* monoclinic NiPd2Si4 in C2/m, No. 12: MACE-MPA-0 (machine-learned potential) isotropic shear modulus μ (Hill approximation) 39.73 GPa, Young's modulus E in the Hill approximation 108.3 GPa, highest Γ-point phonon frequency of the simulation cell 395.6 cm^-1, formation energy referenced to the C2/m phases of Pd3Si4 and Ni3Si4 6.061 meV per atom, Voigt-Reuss-Hill Poisson ratio ν_VRH 0.363, speed of sound (longitudinal, polycrystalline) 5.481 km/s
* monoclinic NbPtS2Se2 in Pm, No. 6, ultrathin sheet, 1 layer: TASK (remark: doubtful) vacuum work function 5.01 eV
* B19 TiPd in Pmma, No. 51: optB86b-vdW density of states N(E) averaged over approximately EF ± 0.4 eV 1.214 states/eV per atom
* trigonal CsCdVCl6 in P312, No. 149, neutral Cl(i) center, 27-atom cell, from the pure elements: PET-OMat-S (machine-learned potential) energy of formation -0.37 eV
* monoclinic Ta3Fe3Co5Sn in Cm, No. 8: DFT (PBEsol) magnetization M 0.56 Bohr magnetons per atom
* tetragonal RbK2H2F (110) in I4/mmm, No. 139, 8.4 Å film: DFT (PBEsol) electron affinity (EA) 0.69 eV
* Sr4In2Au6Sn3Ge5 in Fmm2: r2SCAN meta-GGA theoretical density 8.780 g/cm³, mean nearest-neighbour (NN) spacing 2.804 Å, mean Sn–neighbor distance (4 nearest neighbors) 2.787 Å, mean Ge–neighbor distance (4 nearest neighbors) 2.725 Å
* hexagonal Ru3Ga in P6_3/mmc, No. 194: PET-OMAD-S (machine-learned potential) mean atomic volume 13.5 Å³/atom